Calculated properties

Crystal; Space group; Theory; Remark; Result
KZnScTe3; Cmcm; G0W0 with spin-orbit coupling; -; calculated energy gap 2.01 eV
(2 0 1)-oriented K2TaNiSe4 surface; C2/c; r²SCAN+rVV10; perhaps lowered by a distortion; surface formation energy 0.26 J m-2